Calculated properties

BiKTe2 (space group #15) / r2SCAN meta-GGA / magnetic moment per atom 0.00 Bohr magnetons per atom
Ti2NCl2 (space group P-3m1) / r2SCAN meta-GGA / compression modulus 46 GPa
CuGePS (space group #29) / r2SCAN meta-GGA / heat of formation -0.29 eV/atom
TiMg11GdSi11O36 (space group #6) / HSE06 hybrid DFT / computed band gap Eg 3.30 eV
Hg6GeS8 (space group P-42m) / the study of doping limits (r2SCAN+rVV10, against HSE06's band edges) / VBM-referenced Fermi energy at the hole-doping limit 0.73 eV / n-type dopability limit below the conduction-band minimum (CBM) -0.45 eV
(11-1)-oriented GaIn3Ni8N2 surface (space group #11), non-spin-polarized / r2SCAN meta-GGA / surface energy per unit area 1.21 J/m2
MgSi2O5 (space group Pbcn) / r2SCAN meta-GGA / energy above the convex hull of competing phases 119 meV/atom
AlIr4Fe2Mg (space group #123), point defect V_Fe× / r2SCAN meta-GGA / change in total cell magnetization due to one vacancy -6.97 Bohr magnetons